Calculated properties

O(2×2)/Ru(0001) surface with hcp-site O at 1/4 ML coverage, Ru atom (bonded to 10 C) of intact adsorbed RuCp2, adsorbed at an areal density of 0.99/nm² | r2SCAN+rVV10 | Ru-C bond length (min): 2.16 angstrom | longest Ru–C bond: 2.20 angstrom | height along the surface normal, measured from the adsorbate-free slab's topmost heavy atom: 3.1 angstrom